PET-OMat-S (machine-learned potential) predicts that Ti2HfCN2 in Immm, no. 71 (-1.6% biaxial strain in the (100) plane) has a strain energy of 8.821 meV/atom and an average in-plane stress (σxx + σyy)/2 (tensile > 0) of -8.475 GPa.
PET-MAD-S 1.6 (machine-learned potential) predicts that Sn2SiGe3 in P3m1, no. 156 (-1% biaxial strain in the (0001) plane) has a strain energy of 1.982 meV/atom and an average in-plane stress (σxx + σyy)/2 (tensile > 0) of -1.225 GPa.
EAM (force field) gives CoAu2Cu in C2/m (+2% biaxial strain in the (100) plane, other dimensions held) a strain energy of 12.45 meV/atom and an average in-plane stress (σxx + σyy)/2 (tensile > 0) of 6.651 GPa.
PBE predicts that InVC2 in P3m1 (-1% uniaxial strain along [0001]) has a strain energy of 0.702 meV/atom and an applied uniaxial stress (σ > 0 for tension) of -1.689 GPa.
MACE-MPA-0+D3(BJ) (machine-learned potential) gives ordered InGa0.5Al0.5O3 in Cm, no. 8 (+0.5% biaxial strain in the (100) plane) a strain energy of 0.349 meV/atom and an average in-plane stress (σxx + σyy)/2 (tensile > 0) of 0.936 GPa.
PET-MAD-S 1.6+D3(BJ) (machine-learned potential) predicts that rhombohedral GaLaO3 (+1.2% biaxial strain in the (0001) plane) has a strain energy of 3.829 meV/atom and an average in-plane stress (σxx + σyy)/2 (tensile > 0) of 4.333 GPa.
CHGNet 0.3.0 (machine-learned potential) gives GeSi2O6 in C222, no. 21 (+1% uniaxial strain along [010]) a strain energy of 0.374 meV/atom and an applied uniaxial stress (σ > 0 for tension) of 0.771 GPa.
MACE-MPA-0 (machine-learned potential) predicts that ordered Sn0.25Ge0.5Si0.25O2 in C2/m, no. 12 (+1% uniaxial strain along [001]) has a strain energy of 0.637 meV/atom and an applied uniaxial stress (σ > 0 for tension) of 2.061 GPa.
rev-vdW-DF2 gives InGaSe2 in P3m1 (+1.5% uniaxial strain along [11-20]) a strain energy of 1.120 meV/atom and an applied uniaxial stress (σ > 0 for tension) of 0.917 GPa.
PBE predicts that ordered Ga0.5Al0.5P in P-4m2, no. 115 (+1.6% uniaxial strain along [100], other dimensions held) has a strain energy of 2.414 meV/atom and an applied uniaxial stress (σ > 0 for tension) of 2.377 GPa.
PBEsol gives ordered InP0.8Sb0.2 in R3m, no. 160 (-1% biaxial strain in the (0001) plane) a strain energy of 2.141 meV/atom and an average in-plane stress (σxx + σyy)/2 (tensile > 0) of -1.265 GPa.
EAM (force field) gives Ti2WAl5 in Pmm2, no. 25 (-2% biaxial strain in the (001) plane) a strain energy of 2.502 meV/atom and an average in-plane stress (σxx + σyy)/2 (tensile > 0) of -1.271 GPa.
PBE predicts that SiO2 in Pna2_1, no. 33 (+1.5% biaxial strain in the (001) plane) has a strain energy of 1.008 meV/atom and an average in-plane stress (σxx + σyy)/2 (tensile > 0) of 0.775 GPa.
PBEsol+D3(BJ) gives Li8S3O in Pm-3m, no. 221 (+1.5% biaxial strain in the (001) plane) a strain energy of 2.166 meV/atom and an average in-plane stress (σxx + σyy)/2 (tensile > 0) of 1.800 GPa.
PBEsol gives cubic CdF2 (-2.4% biaxial strain in the (001) plane) a strain energy of 9.523 meV/atom and an average in-plane stress (σxx + σyy)/2 (tensile > 0) of -4.965 GPa.
PBEsol predicts that InSb (+2% biaxial strain in the (111) plane) has a strain energy of 6.527 meV/atom and an average in-plane stress (σxx + σyy)/2 (tensile > 0) of 1.648 GPa.
PBE gives Al2AsSb in P3m1 (+4.5% uniaxial strain along [1-100], other dimensions held) a strain energy of 16.15 meV/atom and an applied uniaxial stress (σ > 0 for tension) of 4.132 GPa.
PET-OMat-S (machine-learned potential) gives AuCu3-type ScIn3 in Pm-3m (-3.6% uniaxial strain along [111], other dimensions held) a strain energy of 8.539 meV/atom and an applied uniaxial stress (σ > 0 for tension) of -3.449 GPa.
EAM (force field) predicts that TiW in Cmmm (+1% biaxial strain in the (010) plane) has a strain energy of 3.738 meV/atom and an average in-plane stress (σxx + σyy)/2 (tensile > 0) of 3.525 GPa.
PBEsol gives an atomically thin sheet of WS2 (+1% biaxial strain in its plane) a strain energy of 2.982 meV/atom and an average in-plane stress (tensile positive) of 1.791 N/m.
Stillinger-Weber (force field) gives a sheet of MoSSe (+1.2% uniaxial strain along a shortest lattice vector) a strain energy of 1.274 meV/atom and a uniaxial stress (tension positive) of 1.131 N/m.
PBE predicts that WZ AlAs (-3% biaxial strain in the (10-10) plane) has a strain energy of 19.30 meV/atom and an average in-plane stress (σxx + σyy)/2 (tensile > 0) of -4.465 GPa.
MACE-MPA-0 (machine-learned potential) gives Ti2TaWN4 in P3m1, no. 156 (-1.5% biaxial strain in the (0001) plane) a strain energy of 10.46 meV/atom and an average in-plane stress (σxx + σyy)/2 (tensile > 0) of -11.50 GPa.
MS2 gives ordered Sn0.125Si0.875 in P-43m, no. 215 (-0.5% biaxial strain in the (001) plane) a strain energy of 0.575 meV/atom and an average in-plane stress (σxx + σyy)/2 (tensile > 0) of -0.840 GPa.